DFT results

crystal & case & method & remark & transition level above valence band of amorphous Al2O3 (+1/0) [eV] \\
\hline
H_i point defect near the interface of a-Al2O3 on a-SiO2 & host a-SiO2, depth from interface 1: 4.7 Å, bonded neighbors: 1 O at q = +1, 1 Si at q = -1 & TASK & one site in one model; a metastable level in HSE06; includes a wider rearrangement of the stack; the H stays a proton, with its electrons on the stack's own atoms; not converged with the cell's size; the same calculation in HSE06 missed its lab check & 3.95 \\